Computed values

[r²SCAN] intermetallic SrZn₃Ga₂ in P6/mmm, hexagonal, neutral O interstitial (Oᵢ), supercell of 36 atoms: DOS within ~0.4 eV of EF = 0.295 states/eV per atom
[PBEsol] niobium gallium carbide (Nb₂GaC) in R3̄m, rhombohedral: DOS within ~0.4 eV of EF = 0.461 states/eV per atom
[LDA (VWN)] β-molybdenum digermanide in I4/mmm, tetragonal: DOS within ~0.4 eV of EF = 0.270 states/eV per atom
[rVV10] Hf₂TaS₅Te in P3m1, trigonal, Ti atom occupying a Hf lattice site (Ti_Hf) (6-fold site), sublattice concentration 1/8 (remark: doubtful): DOS within ~0.4 eV of EF = 0.408 states/eV per atom
[LDA] intermetallic Zr₅AlSn₃ in P6₃/mcm, hexagonal: DOS within ~0.4 eV of EF = 0.676 states/eV per atom
[PBEsol] intermetallic Sc₃Hf₉Al₂₂Ga₂ in P1, triclinic, dopants close together: DOS within ~0.4 eV of EF = 0.367 states/eV per atom
[MS-B86bl] intermetallic Pt₇Pd in Fm3̄m, cubic, Ag atom occupying a Pt lattice site (Ag_Pt) (next to 12 Pt), sublattice concentration 1/28: DOS within ~0.4 eV of EF = 1.486 states/eV per atom
[r²SCAN] Ba₂SrMgO (barium strontium magnesium oxide) in P4/mmm, tetragonal, neutral Mg-site vacancy (V_Mg), supercell of 30 atoms: DOS within ~0.4 eV of EF = 0.741 states/eV per atom
[PBEsol] Sc₄GaN₃ (scandium gallium nitride) in P6₃/mmc, hexagonal, W atom occupying a Sc lattice site (W_Sc) (3-fold site), 12.5% W-doped: DOS within ~0.4 eV of EF = 0.304 states/eV per atom
[HSE06] intermetallic MgScCu₂ in Fm3̄m, cubic, Cd atom occupying a Mg lattice site (Cd_Mg), sublattice concentration 1/8: DOS within ~0.4 eV of EF = 0.530 states/eV per atom
[r²SCAN] SrMg₂SnSi (strontium magnesium tin silicide) in I4mm, tetragonal: DOS within ~0.4 eV of EF = 0.300 states/eV per atom
[HSE06] Ta₅VCN₅ in P3m1, trigonal, neutral vanadium-site vacancy (v_V), supercell of 48 atoms: DOS within ~0.4 eV of EF = 0.224 states/eV per atom, electron spin polarization in an energy window around EF = 9.14 %, net magnetic moment of the simulation cell (spin only) = 1.463 μB, largest atomic spin magnetic moment = 0.790 μB